## GeBi2Te4 [R3m, no. 160], two-dimensional (2D) nanosheet, 1 ML
rVV10 results
formation energy: -0.11 eV per atom

## Bi2Sb2Se3Te3 [Cm], sheet, 2 layers
HSE06@PBE results
calculated band gap: 0.58 eV

## CoAuAl3 [P3m1, no. 156], (11-20) facet, slab thickness = 4.1 Å
EAM (force field) results
surface energy: 0.98 J/m²

## Nb2N [P-3m1, no. 164], Ti substitutional on Nb (Ti_Nb), 1/18 substitution
RPBE results
density of states within about 0.4 eV of the Fermi level: 0.452 states/eV per atom

## ordered Sn0.75Ge0.25O2 [Immm, no. 71], N substitutional on O (N_O) (site 3 of 3), 1/16 substitution
AM05 results
largest spin moment on one atom: 0.556 μB

## corundum-type In2O3, (0001) facet, slab thickness = 7.4 Å
HSE06@PBE results
ionization energy: 7.63 eV
measured: In2O3 (Ia-3): ionisation energy 8.15 eV

## rutile VO2 [P42/mnm]
LDA results
density of states within about 0.2 eV of the Fermi level: 0.559 states/eV per atom
spin polarisation near the Fermi level: 78.58 %
largest spin moment on one atom: 0.973 μB

## Li2Ga2Se3S [Cm]
PET-OMAD-S (machine-learned potential) results
bulk modulus: 37 GPa

## FeB-type HfSi, (001) facet, slab thickness = 10.4 Å
LDA results
remark: doubtful: it includes the strain energy of another functional's geometry
surface energy: 2.71 J/m²

## Pt4Ni2CuAgAl8 [Imm2]
PBE results
volume: 14.1 Å³ per atom

## ScTaFeCo [P4mm, no. 99]
PBE results
lattice constant a: 3.076 Å
lattice constant c: 6.304 Å
density: 9.486 g/cm³
mean distance to the nearest neighbour: 2.642 Å
shortest distance between two atoms: 2.587 Å

## monoclinic InGaO3 [C2/m, no. 12], (100) facet, slab thickness = 19.1 Å
r2SCANh results
electron affinity: 4.27 eV